First-principles data

According to r²SCAN+rVV10, the reaction SiMe3(NEt2) → C7H18NSi* + H* (by C-H scission, with the H going to the surface's N; SiMe3(NEt2) = (diethylamino)trimethylsilane) on bare TiN(100) (1.16 nm² cell) has a Bader charge of the reacting Ti atom at the transition state of 1.87 e, a Bader charge of the reacting N atom at the transition state of -1.73 e, a Bader charge of the reacting C atom at the transition state of -1.19 e and a Bader charge of the reacting H atom at the transition state of 0.34 e.